{"formula": "α-cristobalite SiO2(101) at a hydroxyl coverage of 4.9 nm⁻² (one OH per silanol Si)", "case": "reaction O-AlCl2* + H2 → O-AlHCl* + HCl (co-reactant's ligand exchange; following O-H* + AlCl3 → O-AlCl2* + HCl; the grafted Al is bonded to one O and one OH of the surface), simulation box cross-sectional area: 1.63 nm2", "xc": "r²SCAN+rVV10", "TS bond length of the new H-Cl bond [Å]": 1.74, "TS bond length of the new Al-H bond [Å]": 1.73, "H-H distance at the transition state (a bond that the reaction breaks) [Å]": 0.89, "TS bond length of the scissile Al-Cl bond [Å]": 2.98, "transition-state ν_imag (lower bound) [1/cm]": 291}